[HSE06] tetragonal LaPdAsO (P4/nmm, No. 129): calculated energy gap = 0.00 eV
[r²SCAN] rhombohedral CsMgAsO4 (R-3, No. 148): elastic tensor component C15 = 1.9 GPa
[r²SCAN] monoclinic Nd2Te4O11 (C2/c, No. 15): conduction-band density-of-states effective mass = 3.8 mₑ, CB effective density of states at 300 K = 1.9e+20 per cm³, gap to the next-higher conduction band = 0.02 eV, effective mass of holes = 2.1 mₑ, hole DOS effective mass = 2.2 mₑ, VB effective density of states at 300 K = 8.5e+19 per cm³
[HSE06] monoclinic Sr2N2F (C2/c, No. 15): largest absolute integrated magnetization in any N atomic sphere = 0.17 μB
[r²SCAN] rhombohedral platinum zinc boride Pt3ZnB (R-3m, No. 166): L* = 81, a* value = 0.00, colour coordinate b* = 0.00, CIELAB chroma C* = 0.00
[r2SCAN+rVV10] rhombohedral thallium cerium vanadium selenide Tl3Ce3VSe8 (R-3m, No. 166): plasma frequency ωp = 0.12 eV, rms Fermi velocity ⟨v_F²⟩^(1/2) = 0.11 ×10⁵ m/s, product of resistivity and mean free path = 476 ×10⁻¹⁶ Ω m², ħω_p,min = 0.05 eV, plasma frequency along the direction where it is highest = 0.14 eV, product of bulk resistivity and mean free path (ρ0λ) along the optimal axis = 352 ×10⁻¹⁶ Ω m²
[r²SCAN] Y3Ag4Si4 (Immm): occupation n_4d per Y atom = 2.1, barycentre of the filled part of the Y 4d band referenced to the Fermi energy = -2.35 eV, occupation n_4d per Ag atom = 9.7, barycentre of the filled part of the Ag 4d band referenced to the Fermi energy = -5.65 eV, occupation n_3p per Si atom = 3.3, barycentre of the filled part of the Si 3p band referenced to the Fermi energy = -2.90 eV
[r²SCAN] hexagonal MgZrAu intermetallic (P-62m, No. 189): electronic DOS at the Fermi energy = 0.87 per eV per atom
[r²SCAN] Sc2MnIr5B2 (P4/mbm): modulus of the Mn atomic spin moment with SO coupling = 3.75 μB
[r²SCAN] tetragonal Cu2RhGa intermetallic (P4/mmm, No. 123): elastic tensor component C11 = 252 GPa, elastic tensor component C12 = 177 GPa, elastic tensor component C13 = 134 GPa, elastic tensor component C33 = 254 GPa, elastic tensor component C44 = 96.0 GPa, elastic tensor component C66 = 119 GPa
[r²SCAN] monoclinic lanthanum palladium phosphide La7Pd17P12 (C2/m, No. 12): formation energy from the elements = -1.08 eV atom⁻¹
[r²SCAN] Y6AsP3Se2 (C2/m): ε1 at 633 nm = 6.9, imaginary part of the dielectric function at 633 nm = 3.2